Computed values

| compound | case | theory | result |
|---|---|---|---|
| gas-phase protonolysis TS for Sn(OH)$_2$Cl$_2$ + H$_2$O → Sn(OH)$_3$Cl + HCl | singlet path | ωB97X-D3(BJ) | magnitude of the imaginary frequency 507 cm-1; total Hirshfeld charge on the first reactant's atoms -0.04 e |
| gas-phase protonolysis TS for GeH$_4$ + CH$_3$CH$_2$OH → GeH$_3$OCH$_2$CH$_3$ + H$_2$ | singlet path | ωB97X-D3(BJ) | magnitude of the imaginary frequency 1305 cm-1; Ge-H distance (additional bond between the two reactants) 2.04 Å; Ge-H Mayer bond order (additional bond between the two reactants) 0.14; total Hirshfeld charge on the first reactant's atoms -0.04 e |
| transition state for the gas-phase ligand-exchange reaction Si(CH$_2$CH$_3$)$_2$(CH$_3$)$_2$ + Zn(C$_2$H$_5$)$_2$ → Si(CH$_2$CH$_3$)$_3$(CH$_3$) + Zn(C$_2$H$_5$)(CH$_3$) | singlet path | ωB97X-D3(BJ) | magnitude of the imaginary frequency 255 cm-1; Si-Zn distance (additional bond between the two reactants) 2.48 Å; Si-Zn Mayer bond order (additional bond between the two reactants) 0.29; total Hirshfeld charge on the first reactant's atoms -0.05 e |
| the transition state of the gas-phase reaction Hf(CH3O)(MeCp)2(CH3) + cyclo[OSiH2OSiH2OSiH2] → Hf(OSiH2OSiH2OSiH2OCH3)(MeCp)2(CH3) | singlet path; second reactant: a molecular model of a siloxane ring of three Si; surface modeled: silica | ωB97X-D3(BJ) | magnitude of the imaginary frequency 107 cm-1; total Hirshfeld charge on the first reactant's atoms 0.25 e |
| gas-phase protonolysis TS for CrO$_2$Cl$_2$ + N$_2$H$_4$ → CrO$_2$(NH$_2$NH)Cl + HCl | singlet path | ωB97X-D3(BJ) | magnitude of the imaginary frequency 108 cm-1; Cl-H distance (additional bond between the two reactants) 2.14 Å; Cl-H Mayer bond order (additional bond between the two reactants) 0.16; total Hirshfeld charge on the first reactant's atoms -0.44 e |
| gas-phase protonolysis TS for Ta(OH)$_3$I$_2$ + H$_2$O → Ta(OH)$_4$I + HI | singlet path, step 2 of 2 | ωB97X-D3(BJ) | magnitude of the imaginary frequency 501 cm-1; total Hirshfeld charge on the first reactant's atoms 0.01 e |
| transition state of the gas-phase protolysis Pt(MeCp)(CH3)(NH2)2 + NH3 → Pt(MeCp)(NH2)3 + CH4 | singlet path | ωB97X-D3(BJ) | magnitude of the imaginary frequency 1558 cm-1; total Hirshfeld charge on the first reactant's atoms -0.02 e |
| transition state of the gas-phase abstraction Ru(cymene)(chd) + OH → Ru(cyclo[C(CH(CH2)(CH3))CHCHC(CH3)CHCH])(chd) + H2O | doublet path; chd: 1,3-cyclohexadiene, cymene: p-cymene | ωB97X-D3(BJ) | magnitude of the imaginary frequency 869 cm-1; total Hirshfeld charge on the first reactant's atoms 0.11 e; net spin population on the first reactant's atoms 0.37 |
| the transition state of the gas-phase silylation NbBr5 + SiH2Cl2 → Nb(SiHCl2)Br4 + HBr | singlet path | ωB97X-D3(BJ) | magnitude of the imaginary frequency 114 cm-1; total Hirshfeld charge on the first reactant's atoms 0.07 e |
| transition state of the gas-phase ligand exchange Si(CH3)4 + SiH3N(CH3)2 → Si(CH3)3(N(CH3)2) + SiH3CH3 | singlet path | ωB97X-D3(BJ) | magnitude of the imaginary frequency 230 cm-1; total Hirshfeld charge on the first reactant's atoms -0.20 e |
| transition state of the gas-phase protolysis Pt(MeCp)(CH3)Cl2 + HCl → Pt(MeCp)Cl3 + CH4 | singlet path, step 2 of 2 | ωB97X-D3(BJ) | magnitude of the imaginary frequency 97 cm-1; Pt-H distance (additional bond between the two reactants) 2.08 Å; Pt-H Mayer bond order (additional bond between the two reactants) 0.16; total Hirshfeld charge on the first reactant's atoms 0.59 e |
| the transition state of the gas-phase insertion SiBr4 + SiF2 → SiBr3SiBrF2 | singlet path | ωB97X-D3(BJ) | magnitude of the imaginary frequency 136 cm-1; total Hirshfeld charge on the first reactant's atoms -0.01 e |